Computed values

[rev-vdW-DF2//r²SCAN+rVV10] H-terminated Si(001)-(2×1) under −3.0% in-plane strain, reaction Si3H8(g) + H* → SiH3* + Si2H6(g) (exchange with a surface group; the molecule's Si atom gives one of its own H atoms to the leaving group, and takes the surface's) at a surface Si atom, lateral cell area of 2.22 nm² (remark: not checked against measurements; a higher saddle may lie on the way; a lower path may exist): surface reaction barrier from the adsorbed reactant, E_act = 1.77 eV, transition state energy with respect to the isolated reactants = 1.37 eV, barrier for the back reaction of the adsorbed products = 1.92 eV, E_a,overall incl. desorption (largest energy increase from any state to a later one) = 1.77 eV
[ωB97M-V//r²SCAN+rVV10 with a CCSD(T) cluster correction] OH-covered SiO2 (0001) surface (α-quartz model) with 9.7 silanediol-type hydroxyls per nm², counted as OH, etch step (*O)2Si(OH)2 + HBr(g) → (*O)2SiBr(OH) + H2O(g) (HBr replacing OH), A = 1.44 nm² per surface cell (remark: r2SCAN+rVV10 missed its lab check on barriers): forward activation barrier starting from the adsorbed reactant = 1.12 eV, TS energy relative to separated reactants = 0.87 eV, E_TS − E_products(ads) = 0.51 eV, E_a,overall (largest rise from any state to a later one, incl. desorption) = 1.12 eV